First-principles data

| crystal | case | method | remark | result |
|---|---|---|---|---|
| hydroxylated α-cristobalite SiO2(101) (single silanols, 4.9 OH/nm²) | reaction O-BCl2* + N2H4 → O-BCl(NHNH2)* + HCl (co-reactant's ligand exchange; following O-H* + BCl3 → O-BCl2* + HCl; the grafted B is bonded to one O of the surface), simulation cell of area 1.63 nm² | RPBE//r²SCAN+rVV10 | not checked against measurements | adsorption energy prior to reaction (negative values indicate binding) -1.04 eV; reaction energy from separated reactants to separated products -0.31 eV; net energy change from isolated reactants to isolated products at the most favorable site examined -0.58 eV |
| β-Si3N4(0001) surface terminated with 6.0 F and 6.0 NH per nm² | ligand transfer F* + SiCl2(CH3)2 → Cl* + SiFCl(CH3)2, which hands Cl to a top Si atom (originally bonded to 3 N and 1 F), cell area 1.50 nm² | ωB97M-V//r²SCAN+rVV10 | not checked against measurements | pre-reaction adsorption energy, negative for a bound state -0.46 eV; reaction energy from the separated reactants to the separated products 0.15 eV; energy of reaction from the isolated reactants to the adsorbed products, without desorption -0.41 eV; desorption energy of the gaseous reaction product 0.56 eV |